PBEsol run on MnNiN (P2₁2₁2), (2+2) SL finished: average distance between Ni and its 3 nearest neighbours = 1.930 angstrom